First-principles data

Calculations on CH3CH(CH2)NCHCNC(CH2)CH2* dissociation to CH3CH(CH)NCHCNC(CH2)CH2* + H* at the (111) surface of nickel with rev-vdW-DF2 (remark: not checked against measurements) yield a reaction energy E_rxn, non-interacting separate adsorbates of -0.18 eV.
With r2SCAN, we obtain for the C54 TiSi2(001) / 4 atomic planes of bcc Ta(110) / bcc Mo(110) junction (listed from the bottom up, matched at 6:15:16 surface cells, strained by up to 4%, each crystal's close-packed rows turned from the last one's by 1° then 0°, with a the shortest axis and c the longest) (remark: this method missed its lab check; an idealized interface; it has moments that may be an artifact) a work of adhesion (between the lower TiSi2 and the Ta) of 4.17 J/m² and an interfacial adhesion energy between the Ta and the upper Mo of 5.19 J m⁻².
Calculations on N on O's site in amorphous In-Ga-Zn oxide (In:Ga:Zn = 3:2:1) (at an O site originally bonded to Ga at 1.84 Å, In at 2.08 Å, In at 2.11 Å) with r2SCAN (remark: a learned potential made the glass; not checked against measurements, and a related check on crystals missed; one site in one model) yield a ΔE_rxn of O vacancy filling (½N2 reference, charge 0 → -1, EF = EC, negative when favored) of 0.94 eV and a ΔE_rxn of O vacancy filling (½N2 reference, charge +2 → -1, EF = EC, negative when favored) of 1.87 eV.
With harmonic transition-state theory on RPBE//rev-vdW-DF2, we obtain for the reaction Al(CH3CH(CH2)CH3)(EtCp)* → Al(CH3CH(CH2)CH3)* + (EtCp)* on Al/Ni-terminated NiAl(110) a decadic logarithm of the forward rate coefficient in s⁻¹ at 200 °C of 5.3, a decadic logarithm of the forward rate coefficient in s⁻¹ at 300 °C of 6.5, a decadic logarithm of the forward rate coefficient in s⁻¹ at 400 °C of 7.4 and a base-10 logarithm of the per-site reverse rate constant in s⁻¹ at 300 °C and unit coverages of 7.3.
With PBEsol on HSE06 geometries, we obtain for a substitutional Ta impurity in Si (elemental silicon) (charge -1, spin 1, about Td symmetry, nucleus: Si with 4 Si at 2.36 Å, 6.67 Å from the atom with the most spin, mean of 12 alike) (remark: the isotropic part lacks core polarization) a ²⁹Si a_iso of -3.09 MHz and an axial spin-dipolar term b of the ²⁹Si A-tensor (A∥ = a_iso + 2b) of -0.05 MHz.
Calculations on a Zn atom (bonded to 5 O at 1.94 to 2.35 Å) in amorphous phase of In-Ga-Zn-O with 5:1:6 cation stoichiometry (defect-free, quenched sample 1) with r2SCAN with semicore states (remark: such values missed their lab check; a learned potential made the glass) yield a ⁶⁷Zn quadrupolar coupling constant C_Q of -25.0 MHz.
With r2SCAN + T-matrix and Boltzmann transport, we obtain for Li on Ge's site in diamond-cubic Ge [Fd-3m] (charge -3, Li relaxed off the site, like an interstitial beside a vacancy, no free-carrier scattering, 1e20 defects/cm³) (remark: this method missed its lab check on dopants that give free carriers; rough, as its electronic state depends on the k-points; rough, as an atom is too loosely held to be harmonic; sensitive to a small gap between the defect's levels) an average inverse relaxation time for phonon-defect scattering at 0.5 THz of 0.34 ns⁻¹, an average inverse relaxation time for phonon-defect scattering at 1 THz of 7.0 ns⁻¹, an average inverse relaxation time for phonon-defect scattering at 1.5 THz of 100 ns⁻¹, an average inverse relaxation time for phonon-defect scattering at 2 THz of 120 ns⁻¹, an average inverse relaxation time for phonon-defect scattering at 3 THz of 120 ns⁻¹ and an average inverse relaxation time for phonon-defect scattering at 4 THz of 99 ns⁻¹.
Calculations on Si-terminated fluorite CoSi2(100) roughened by a half-monolayer strip of its own atoms between two straight steps (steps about 15.0 Å apart, 113 Å² surface cell) with r2SCAN + Boltzmann transport (remark: this method missed its lab check on pure metals; the bare face reconstructs in this cell) yield a surface diffuseness 1 − p (0 = fully specular) of 0.466, a current-direction-averaged slope of film resistivity versus inverse thickness per surface, thick-film limit of 7.64 μΩ cm nm, a Δρ∥·t per surface in the large-thickness limit (current parallel to the steps, along [011]) of 3.86 μΩ cm nm and a product of film thickness and extra resistivity from each surface of a thick film, in the [01-1] direction across the step edges of 11.34 μΩ cm nm.
With HSE06 on r2SCAN geometries, we obtain for a Ga atom (bonded to 4 O; 3.83 Å from the defect) at interstitial H (charge -1; as a hydroxyl; nearest metals Zn at 2.4 Å, Zn at 2.4 Å, In at 2.6 Å, Zn at 2.7 Å and Zn at 2.7 Å) in amorphous phase of In-Ga-Zn-O with 1:3:6 cation stoichiometry (remark: such values missed their lab check; a learned potential made the glass; metals trap two of the electrons, and in HSE06 such forms are almost never as stable as charge +1) a ⁷¹Ga quadrupolar coupling constant C_Q of 18.9 MHz.
Calculations on a F interstitial defect adjacent to Sn substituting for Ga in InGaZnO4 (indium gallium zinc oxide) [P2/m] (Ga and Zn ordered in rows, charge +1, spin 1/2, about Cs symmetry, nucleus: O with 2 Ga at 1.81 to 2.01 Å, with the most spin) with HSE06 yield a ¹⁷O principal hyperfine coupling constant (smallest in magnitude) of 52.2 MHz, an intermediate-magnitude principal value of the ¹⁷O hyperfine tensor of 52.4 MHz, a principal component of A(¹⁷O) with the largest absolute value of -211 MHz and a core correction A1c to the ¹⁷O Fermi-contact hyperfine coupling of 76.3 MHz.
With PBEsol ΔSCF on r2SCAN geometries, we obtain for an O atom (bonded to 3 Hf at 2.12 to 2.18 Å and 1 Ti at 2.25 Å; 5.1 Å from the defect's centre; 2.2 Å into the monoclinic HfO2(010) from the electrode's outer plane) at an O vacancy (4.2 Å into the monoclinic HfO2(010) from the electrode's outer plane) in a stack of monoclinic HfO2(010) slab contacted on both sides by TiN(001) (remark: atoms' shifts narrowly missed their lab check; one small model of the interface; the stack has a lower, rebuilt form; atoms move off their sites) an O 1s core-level shift relative to the same atom in the defect-free structure of 0.82 eV, an O 1s core-level shift in the initial-state approximation, with respect to the same atom in the absence of the defect of 0.75 eV and a final-state relaxation contribution to the O 1s BE shift vs. the same atom with no defect of 0.07 eV.
With PBEsol ΔSCF on r2SCAN+rVV10 geometries, we obtain for a C atom (bonded to O and 2 C; one of 2 alike) of intact adsorbed acetylacetone (enol) on OH-terminated amorphous HfO2 (6.7 OH nm⁻²) (coverage 0.84 per nm²) (remark: not checked against measurements; one small patch, and a learned potential made the glass; less sure, as electrons probably drifted into a level that the hole pulls down) a ΔEb(C 1s) relative to the C site in an isolated Hacac molecule bonded to O and 2 C (non-H neighbors at 1.25, 1.43 and 1.50 Å) of -0.72 eV.
Calculations on an O atom (bonded to 1 In, 1 Ga and 2 Zn; 2.86 Å from the defect) at an O vacancy holding two H (charge +2; as one H on metal and a hydroxyl; the missing O was bonded to 3 In and 1 Ga; nearest metals Ga at 1.7 Å, In at 2.3 Å, In at 2.6 Å, In at 2.9 Å and In at 3.3 Å) in amorphous In-Ga-Zn oxide (In:Ga:Zn = 3:1:1) with LAK on r2SCAN geometries (remark: such values missed their lab check; a learned potential made the glass) yield a ¹⁷O QCC (C_Q) of -2.39 MHz.
Calculations on interstitial H in amorphous In-Ga-Zn oxide (In:Ga:Zn = 10:1:1) (177-atom sample no. 2) with DD-PBE0 + transition-state theory with r2SCAN prefactors (remark: a learned potential made the glass; the activation energy is too high, to judge by measurements) yield an activation energy of the defect diffusion coefficient, charge +1, 100–400 °C of 1.64 eV and a log10 of the diffusion pre-exponential factor D0 in cm²/s, charge state +1, 100 to 400 °C of 0.4.
Calculations on an O atom (bonded to 2 Al at 1.78 to 1.96 Å and 1 Ga at 1.94 Å; 1.1 Å into the amorphous Al2O3 from the interface at the Ga face (0001) of Al0.25Ga0.75N) in a stack of Al2O3 on Al0.25Ga0.75N(0001) with HSE06 ΔSCF (remark: atoms' shifts narrowly missed their lab check; one small model of the interface; the glass has partly ordered) yield a core-level shift (CLS) of O 1s from its mean binding energy at interior sites of the amorphous Al2O3 of 0.04 eV.
Calculations on Ti on Sn's site in rutile SnO2 [P42/mnm] (charge +1, spin 1/2, about C2v symmetry, nucleus: Ti with 6 O at 1.85 to 2.21 Å, part of the defect, 2.21 Å from the atom with the most spin) with PBEsol on HSE06 geometries (remark: transition-metal guests' couplings missed their lab check) yield an isotropic part of the ⁴⁷Ti hyperfine tensor of 1.31 MHz and a ⁴⁷Ti anisotropic hyperfine coupling b (A∥ = a + 2b) of -0.09 MHz.